harmonic transition-state theory on r²SCAN+rVV10//rev-vdW-DF2 predicts that CH3CH2OH(a) → CH3CH2O(a) + H(a) on the Mo(110) surface with a preadsorbed iodine density of 5.3 atoms/nm² (1.12 nm² cell) (remark: the same calculation in rev-vdW-DF2 missed its lab check on clean surfaces' barriers; the layer rearranges into a higher form than its reference, and a lower one may exist; any barrier to entering the layer is left out) has a log10 of the reaction probability per collision from the gas (300 °C, if the layer doesn't block it) of -0.1. rev-vdW-DF2 gives CH3CH2OH adsorbed on Rh(111) precovered with 9.9 F per nm² (1.01 nm² cell) a net Bader charge on the adsorbate of 0.27 e, a work function change on adsorption of -0.96 eV and a highest harmonic wavenumber of the adsorbate of 3049 cm-1. r2SCAN predicts that an O atom (bonded to 2 In and 2 Zn; to 2 In and 1 Zn without the defect; 3.65 Å from the defect) at interstitial H (charge +1; as a hydroxyl; nearest metals Zn at 2.3 Å, Zn at 2.5 Å, In at 2.8 Å, In at 2.8 Å and In at 3.0 Å) in amorphous indium zinc oxide with an atomic In:Zn ratio of 1:3 (remark: not checked against measurements; a learned potential made the glass; includes a lasting rearrangement of the glass; without the cell's charged background, about 0.2 eV higher per unit of positive charge; with the core hole its sign may differ) has an initial-state O 1s binding-energy shift (relative to its element's mean in the defect-free film) of -0.47 eV and an initial-state O 1s binding-energy shift (relative to the same atom without the defect) of 0.19 eV. rev-vdW-DF2 predicts that the band of the antisymmetric Co-C stretch of CH bonded to two C and Co (one mode per cell) at the reacting site after the step CoCp(CO)2 → Co(C5H5)(CO)* + CO* on clean Ru(0001) surface (1.0 nm² cell) (remark: such values missed their lab check in r2SCAN+rVV10; the product may have lower forms) has a harmonic wavenumber of 357 cm-1.